First-principles data

When orthorhombic YZr2Ga (Cmcm, orthorhombic) is calculated with r2SCAN meta-GGA, the density of states within about 0.2 eV of the Fermi level is 1.046 states/eV per atom.
When the tetragonal PtPd2Al (101) surface (I4/mcm, tetragonal) (6.7 Å film) is calculated with mBEEF, the density of states within about 0.2 eV of the Fermi level is 0.621 states/eV per atom.
We ran DFT (PBEsol) on the tetragonal AgCu2Al4 (100) surface (I4mm, tetragonal) (4.1 Å film) (remark: doubtful: the cell's symmetry or starting geometry may have kept it from a lower structure) and found that its density of states within about 0.2 eV of the Fermi level is 0.392 states/eV per atom.
We ran PBEsol+SOC on a (110) film of Mg2AuAg (about 9 Å thick, with Pd for the outermost Ag) (remark: doubtful) and found that its density of states within about 0.2 eV of the Fermi level is 0.397 states/eV per atom.
When the monoclinic Nb6CP2 (110) surface (C2/m, monoclinic) (9.5 Å film) is calculated with DFT (PBEsol), the density of states within about 0.2 eV of the Fermi level is 0.782 states/eV per atom.
We ran r2SCAN meta-GGA on a (110) film of FeIr4Zn (about 8 Å thick, with Mn for the outermost Fe) and found that its density of states within about 0.2 eV of the Fermi level is 1.000 states/eV per atom, its spin polarisation near the Fermi level is 2.98 % and its largest spin moment on one atom is 3.998 μB.
We ran vdW-DF-cx on the tetragonal La5Ag4Cu (101) surface (P4/mmm, tetragonal) (14.5 Å film) and found that its density of states within about 0.2 eV of the Fermi level is 1.096 states/eV per atom.
We ran HISS on the orthorhombic MgPtPd4 (100) surface (Cmmm, orthorhombic) (7.8 Å film) and found that its density of states within about 0.2 eV of the Fermi level is 0.566 states/eV per atom.
We ran DFT-LDA on a (0001) thin film of CoNi2 (about 12 Å thick ({111} on the underlying cubic axes), with Cu for the outermost Ni) and found that its density of states within about 0.2 eV of the Fermi level is 1.039 states/eV per atom, its spin polarisation near the Fermi level is -66.41 % and its largest spin moment on one atom is 1.627 μB.
We ran PBEsol+SOC on the tetragonal Mn2Fe5Al (100) surface (I4/mmm, tetragonal) (3.9 Å film) (remark: doubtful) and found that its density of states within about 0.2 eV of the Fermi level is 1.199 states/eV per atom, its largest spin moment on one atom is 2.498 μB and its largest orbital moment on one atom, in size is 0.061 μB.
When rhombohedral PdCu (R-3m, rhombohedral) is calculated with r2SCAN meta-GGA, the density of states within about 0.2 eV of the Fermi level is 0.439 states/eV per atom and the mean Fermi velocity is 6.596 10⁵ m/s.
We ran SOGGA on a (101) film of Sr2Ag (about 10 Å thick, with La for the outermost Sr) and found that its density of states within about 0.2 eV of the Fermi level is 1.204 states/eV per atom.
When the tetragonal Rh2Pt (101) surface (I4/mmm, tetragonal) (10.5 Å film) is calculated with HSE12, the density of states within about 0.2 eV of the Fermi level is 0.771 states/eV per atom.
When the tetragonal MgPtIn (100) surface (I4mm, tetragonal) (15.6 Å film) is calculated with DFT-LDA, the density of states within about 0.2 eV of the Fermi level is 0.277 states/eV per atom.
We ran r2SCAN meta-GGA on the (10-10) surface of Zr3Pt2PdZn3 (P-62m) (12.4 Å film) and found that its density of states within about 0.2 eV of the Fermi level is 0.652 states/eV per atom.
We ran WC on Co4PdNi (P-6m2) and found that its density of states within about 0.2 eV of the Fermi level is 0.793 states/eV per atom, its spin polarisation near the Fermi level is -59.82 % and its largest spin moment on one atom is 1.713 μB.
When the orthorhombic MgPd2 (010) surface (Pnma, orthorhombic) (8.2 Å film) is calculated with r²SCAN+SOC, the density of states within about 0.2 eV of the Fermi level is 0.284 states/eV per atom.
We ran r2SCAN meta-GGA on a (11-20) thin film of MnFe2Co (about 7 Å thick, with Ni for the outermost Mn) and found that its density of states within about 0.2 eV of the Fermi level is 0.889 states/eV per atom, its spin polarisation near the Fermi level is -56.90 % and its largest spin moment on one atom is 3.020 μB.
When the cubic ZnInSn (110) surface (F-43m, cubic) (4.6 Å film) is calculated with HISS (remark: doubtful), the density of states within about 0.2 eV of the Fermi level is 0.459 states/eV per atom.
We ran HSE06 hybrid DFT on tetragonal Mg2AuSn (P4/mmm, tetragonal) (remark: doubtful) and found that its density of states within about 0.2 eV of the Fermi level is 0.303 states/eV per atom.
When Ir4Pt5 (I4/mmm) is calculated with DFT (PBEsol), the density of states within about 0.2 eV of the Fermi level is 1.541 states/eV per atom, the shear modulus (Hill average) is 125.4 GPa, the Young's modulus (Hill average) is 333.2 GPa, the elastic constant C11 is 496.9 GPa, the elastic constant C12 is 213.8 GPa and the elastic constant C13 is 252.7 GPa.
We ran DFT (PBEsol) on a (110) film of YNiCu (about 9 Å thick (on the ordered crystal's own axes), with Ag for the outermost Cu) and found that its density of states within about 0.2 eV of the Fermi level is 0.624 states/eV per atom.
When the hexagonal HfB2 (10-11) surface (10.6 Å film) is calculated with r²SCAN+SOC, the density of states within about 0.2 eV of the Fermi level is 0.234 states/eV per atom.
When monoclinic ordered Sn0.4Si0.2Ge0.4 (C2/m, monoclinic) is calculated with HSE06 hybrid DFT, the density of states within about 0.2 eV of the Fermi level is 0.412 states/eV per atom.
We ran r2SCAN meta-GGA on the tetragonal La2Rh2Au (100) surface (P4/mbm, tetragonal) (3.7 Å film) and found that its density of states within about 0.2 eV of the Fermi level is 0.651 states/eV per atom.
When the (100) surface of V7Pt (I4/mmm) (4.2 Å film) is calculated with TASK, the density of states within about 0.2 eV of the Fermi level is 1.410 states/eV per atom.
When the tetragonal Au2Sn (101) surface (I4/mmm, tetragonal) (13.6 Å film) is calculated with HSE06 hybrid DFT, the density of states within about 0.2 eV of the Fermi level is 0.289 states/eV per atom.
We ran HSE06 hybrid DFT on the tetragonal Nb2Si (101) surface (I4/mcm, tetragonal) (3.9 Å film) and found that its density of states within about 0.2 eV of the Fermi level is 0.640 states/eV per atom.
When a (100) film of CaAgCuSi2 (about 8 Å thick, with Cd for the outermost Ag) is calculated with HSE06 hybrid DFT, the density of states within about 0.2 eV of the Fermi level is 0.262 states/eV per atom.
When Ir2AuSi2 (I4/mmm) is calculated with optB88-vdW, the density of states within about 0.2 eV of the Fermi level is 0.183 states/eV per atom.
When the cubic PdZn3 (111) surface (Pm-3m, cubic) (4.4 Å film) is calculated with WC (remark: doubtful), the density of states within about 0.2 eV of the Fermi level is 0.436 states/eV per atom.
We ran HISS on the (010) surface of La2YRhPd2Sn3 (Amm2) (6.5 Å film) and found that its density of states within about 0.2 eV of the Fermi level is 0.447 states/eV per atom.